DFT results

Within r²SCAN+rVV10, a free-standing (111) slab of polar orthorhombic (Pca21) Hf0.5Zr0.5O2 with 5 cation layers (polar axis [001], Hf planes alternating with Zr planes, NH-for-O substitution at a coverage of 4 per 45 Å² on each surface) (remark: not checked against measurements) is found to have an effective coordination number (ECN) in cation layer 1, counting from the positively polarised face of 5.5, an effective coordination number (ECN) in cation layer 2, counting from the positively polarised face of 6.7, an effective coordination number (ECN) in cation layer 3, counting from the positively polarised face of 6.6, an effective coordination number (ECN) in cation layer 4, counting from the positively polarised face of 6.6 and an effective coordination number (ECN) in cation layer 5, counting from the positively polarised face of 5.8.

a free-standing (101) film of 8 cation layers cut from polar orthorhombic (Pca21) ZrO2 (polar axis c, at +3% biaxial strain, bare) was studied in r²SCAN+rVV10 (remark: not checked against measurements; it may have no barrier to the lower form; only metastable), where its effective coordination number (ECN) in cation layer 1, counting from the positively polarised face equals 4.7, its effective coordination number (ECN) in cation layer 2, counting from the positively polarised face equals 6.3, its effective coordination number (ECN) in cation layer 3, counting from the positively polarised face equals 6.3, its effective coordination number (ECN) in cation layer 4, counting from the positively polarised face equals 6.0, its effective coordination number (ECN) in cation layer 5, counting from the positively polarised face equals 6.6 and its effective coordination number (ECN) in cation layer 6, counting from the positively polarised face equals 6.6.

a T-phase (P42/nmc) HfO2 (112) film with 5 layers of metal ions and vacuum on both sides (indices based on a 3.6 × 3.6 × 5.2 Å unit cell, bare surfaces, symmetry preserved) was studied in r²SCAN+rVV10 (remark: not checked against measurements; keeps its phase only while its symmetry is held), where its effective co-ordination number of cation layer 1, counting inwards from each face and averaging the two equals 5.3, its effective co-ordination number of cation layer 2, counting inwards from each face and averaging the two equals 6.5 and its effective co-ordination number of cation layer 3, counting inwards from each face and averaging the two equals 7.6.